Simulation summary

Task: estimate the r²SCAN+U result for Co1 Fe4 Li2 O8 (P1, No. 1).
Answer: calculated Eg 2.89 eV